DFT results

r2SCAN ΔSCF on r2SCAN+rVV10 geometries gives a C atom (in C12H28HfO4; bonded to H, O and 2 C; C-O 1.48 Å, C-C 1.51 Å) of reacted Hf(OiPr)4 (split into C9H21HfO3 (on O) and C3H7O (on Si)) on amorphous SiO2 with 4.1 OH per nm² (coverage 0.34 per nm²) (remark: its lab check passed, but had no case like this; one small patch, and a learned potential made the glass; the surface is metastable, as it has a lower form; other products may be lower) a C 1s core ionization energy (relative to the vacuum level of the surface with no adsorbate, calibrated using one experimental peak) of 292.14 eV.